Simulation summary

When LaYGeS (R3m) is calculated with r2SCAN+rVV10, the V/N is 25.7 Å3/atom. We ran r2SCAN on cubic inverse Heusler Mn2RhSn (F-43m) (remark: elastically unstable) and found that its mass per unit volume is 8.73 g/cm3. We ran r2SCAN on LaAu2Al4Si (P4/nmm) and found that its mean atoms-in-molecules (AIM) charge on La is 1.52 e, its mean atoms-in-molecules (AIM) charge on Au is -3.29 e, its mean atoms-in-molecules (AIM) charge on Al is 1.75 e and its mean atoms-in-molecules (AIM) charge on Si is -1.93 e. When strontium yttrium selenide (Sr4YSe5) (I4/m) is calculated with r2SCAN+rVV10, the bulk modulus B is 54 GPa. When the Y-Ir-Ga compound Y4IrGa3 (Pmm2) is calculated with r2SCAN, the shortest Ir–Ga bond length is 2.59 Å, the dNN(Ga–Ga) is 2.61 Å, the shortest Y–Ir bond length is 2.96 Å and the shortest Y–Ga bond length is 3.01 Å. We ran r2SCAN on zirconium osmium nitride (Zr4Os2N) (Fd-3m) and found that its shortest Zr–N bond length is 2.31 Å and its shortest Zr–Os bond length is 2.70 Å. When rubidium copper gold chloride (RbCuAuCl6) (P1) is calculated with r2SCAN+rVV10, the site-resolved magnetic moment (Cu) is 0.56 μ_B. We ran r2SCAN on the Ca-Mg-Cu compound CaMg3Cu2 (P6/mmm) and found that its shortest Mg–Cu bond length is 2.70 Å and its shortest Ca–Cu bond length is 3.06 Å. We ran HSE06 on potassium silver mercury fluoride (K3Ag2HgF9) (C2/m) and found that its highest Ag on-site moment magnitude within atom-centered spheres is 0.59 μ_B and its highest F on-site moment magnitude within atom-centered spheres is 0.10 μ_B. We ran r2SCAN+rVV10 on Cs2DyPu2S6 (C2/m) and found that its Pu spin moment magnitude (with SOC, without 4f moments) is 4.21 μ_B and its net spin magnetic moment with spin-orbit coupling, excluding 4f moments is 8.70 μB per formula unit. We ran r2SCAN on La(SeO3)F (P2_1/c) and found that its mean Bader basin volume V_Bader of La is 18.1 Å^3, its mean Bader basin volume V_Bader of Se is 14.6 Å^3, its mean Bader basin volume V_Bader of O is 15.2 Å^3 and its mean Bader basin volume V_Bader of F is 14.2 Å^3. We ran r2SCAN+rVV10 on BiRhS2 (P3m1) and found that its mean Bader basin volume V_Bader of Bi is 29.9 Å^3, its mean Bader basin volume V_Bader of Rh is 13.7 Å^3 and its mean Bader basin volume V_Bader of S is 20.0 Å^3.